compound & space group & method & ΔH$_{mix}$ relative to HgTe (F-43m) and MgTe (F-43m) [meV per atom] \\
\hline
Mg3HgTe4 & P-43m & HSE & 6.051 \\
HgMgTe$_2$ & P-4m2 & DFT-LDA & 12.56 \\